Computed values

According to r2SCAN meta-GGA, RbRhSe₂ (R3̄m, rhombohedral) has a hole effective mass mh* in the (001) plane of 0.96 m_e and an effective hole mass along the crystallographic c axis of 2.3 m_e.